Computed values

According to PBEsol ΔSCF on HSE06 geometries, a Si atom (bonded to 3 Si at 2.38 to 2.40 Å; 0.0 Å from the defect's centre; 0.6 Å into the Si from the interface) at a Si dangling bond (backed by three Si) (charge -1; 0.6 Å into the Si from the interface) in a stack of Si(001)–SiO₂ interface model 3 (remark: atoms' shifts narrowly missed their lab check; one small model of the interface; the frozen core made Si's shifts 12% too large in test molecules) has a Si 2p core-level shift relative to the mean binding energy inside defect-free Si of -1.19 eV, a silicon 2p chemical shift excluding final-state screening, referred to the average photoemission line inside the Si without the defect of -1.09 eV and a Si 2p XPS shift, screening part (ref. average peak position inside defect-free silicon) of -0.10 eV.